Computed values

We ran r2SCAN+rVV10 on the reaction Si-H* + Si(nPr)Cl3 → Si-Si(nPr)Cl2* + HCl (ligand exchange on a hydrogen-ended surface) on H-terminated Si(100)-(2×1) with one H per dimer atom (surface supercell of 1.18 nm²) and found that its ΔE_ZPE of the intrinsic activation barrier (adsorbed state → TS) is -0.07 eV, its zero-point energy correction to the transition-state energy relative to the separated reactants is -0.05 eV, its change in the pre-reaction adsorption energy on including ZPE is 0.02 eV and its zero-point energy correction to the reaction energy from the separated reactants to the separated products is -0.04 eV.
We ran r2SCAN+rVV10 on the reaction O-H* + WF6 → O-WF5* + HF (first ligand exchange) on hydroxylated α-cristobalite SiO₂(101) with 4.9 single silanols per nm² (surface supercell of 1.63 nm²) and found that its ΔE_ZPE of the intrinsic activation barrier (adsorbed state → TS) is -0.01 eV, its zero-point energy correction to the transition-state energy relative to the separated reactants is 0.01 eV, its change in the pre-reaction adsorption energy on including ZPE is 0.01 eV and its zero-point energy correction to the reaction energy from the separated reactants to the separated products is -0.08 eV.
When the reaction SiH2Cl* → SiHCl* + H* (decomposition of an adsorbed fragment; the group's H moves to a surface Si atom that is three or more bonds from its site, and its Si atom bonds to a surface Si atom that is two bonds from its site) at the two atoms of one dimer (Ge-SiH2Cl and Ge-Cl) on clean Si(001)-(2×1) apart from the reaction site (surface supercell of 2.36 nm²) is calculated with r2SCAN+rVV10 (remark: other bonds change too), the ΔZPE‡ is -0.03 eV and the ZPE correction to the reaction energy is 0.01 eV.